Computed values

N12-SX gives triclinic C6H8B2O4 (space group P-1) (biaxially strained by +2.4% in the (010) plane) an average electron effective mass of 1.66 mₑ.

r2SCAN gives monoclinic ordered Sn0.5Ge2Si0.5N4 (space group Pm) an average electron effective mass of 0.27 mₑ.

r2SCAN gives trigonal Mn6C (space group P-31m) an enthalpy of formation of 0.41 eV/atom.

PBEsol+DMFT predicts that tetragonal MnPtGa2 (space group P4/mmm) (remark: not the ground state) has a max. long-lived d moment (PM state) of 2.411 μ_B and a largest equal-time local magnetic moment of any d shell of 2.861 μ_B.

PET-OMat-S (machine-learned potential) predicts that tetragonal CoAg8 (space group I4/mmm) has a lowest ω_opt(Γ) (< 0 if imaginary) of 77.68 1/cm.

r²SCAN+rVV10 gives orthorhombic MnGa2SbO8 (space group Cmmm) a net spin moment of 0.17 μB per atom.

LDA gives Ti3Ir2PdZnIn2 (space group Amm2) a density of electronic states g(E) within roughly 0.2 eV on either side of the Fermi level of 0.608 states/eV per atom.

PBEsol+SOC predicts that orthorhombic LaCrC2 (space group Amm2) (P = 2 GPa) has a net spin moment of 0.30 μB per atom.

PBEsol predicts that cubic VMnFeGa (space group F-43m) has an enthalpy of formation of -0.30 eV/atom.

PBEsol predicts that trigonal ordered Sc4.5Al1.5N (space group P-3m1) has an average volume per atom of 18.0 Å³/atom.

GW (G0W0@HSE06) gives Rb2MgIBr3 (space group Immm) (at 6 GPa) a calculated band gap of 6.26 eV.

SevenNet-l3i5 (machine-learned potential) predicts that PbNb6S16 (space group Amm2) has a lowest ω_opt(Γ) (< 0 if imaginary) of -91.26 1/cm.